Within scalar-relativistic r2SCAN, an isolated neutral Cl–Os atom pair (lowest state found, V(r)/(Z_1Z_2e²/4πε_0r)) (remark: not checked against measurements; lacks spin-orbit coupling, which matters here) is found to have an interatomic screening function at 1 Å separation of 0.00697, an interatomic screening function at 1.1 Å separation of 0.00476, an interatomic screening function at 1.2 Å separation of 0.00319, an interatomic screening function at 1.3 Å separation of 0.00210, an interatomic screening function at 1.4 Å separation of 0.00132 and an interatomic screening function at 1.5 Å separation of 0.000748.